r²SCAN+rVV10 run on hexagonal WSe2 (0001) covered by trigonal La2O3 (0001) finished: work of separation = 0.35 J/m², shortest distance across = 3.13 Å, interface dipole = 0.01 eV
r²SCAN+rVV10 run on Cd (10-10)/1L-MoS2 junction finished: change of vacuum level on adding the sheet = 0.437 eV